DFT results

PtAgBi₂O₆ [#146], N at the O position (N_O) (4-fold site), site fraction 1/18 | r²SCAN | substitutional energy: 3.18 eV